Calculated properties

We ran transition-state theory on rev-vdW-DF2//r2SCAN+rVV10 on the reaction [C4H9S]* + Hf(MeCp)2Me2 → Me* + [C4H9S]Hf(MeCp)2Me (Hf(MeCp)2Me2 = dimethylbis(methylcyclopentadienyl)hafnium) at a full inhibitor layer of butanethiol (bound by BuSH + OH* → C4H9S* + H2O; 3.3 per nm²), less one molecule per cell, on amorphous HfO2 with 6.7 OH per nm² (1.19 nm² cell, gas at 10 Pa) (remark: not checked against measurements; one patch of a glass that a learned potential made; with estimated vibrations) and found that its log10 of the net rate per site in s⁻¹, ignoring competing reactions (150 °C) is -12.2, its log10 of the net rate per site in s⁻¹, ignoring competing reactions (250 °C) is -9.4 and its log10 of the net rate per site in s⁻¹, ignoring competing reactions (350 °C) is -8.2.